DFT results

compound  space group  system  method  calculated band gap [eV]  experiment
Zn16AsS15  I-43m  -  HSE06  0.00  -
beta-MoB2  R-3m  -  r²SCAN+rVV10  0.00  MoB2 (phase not stated): band gap = 0 eV (a metal, no gap)
behierite (TaBO4)  -  -  r²SCAN  4.04  -
antiperovskite La3InO  -  -  r²SCAN+rVV10  0.00  band gap = 0 eV (perovskite, a metal, no gap)
2H-AlN  -  -  an optimally tuned hybrid  6.50  band gap = 6.0 eV (hexagonal)
YGa15N16  No. 156  no spin  r²SCANh  3.03  -
hexagonal TaB2  -  -  r²SCAN+rVV10  0.00  band gap = 0 eV (metallic, no gap)
NaLuS2  No. 166  -  HSE06  3.30  -
B2 ZrOs  -  -  r²SCAN  0.00  band gap = 0 eV (a metal, no gap)
Ca15PdS16  No. 139  no spin  r²SCAN  0.33  -
Zn16PoS15  No. 217  -  HSE06  2.79  -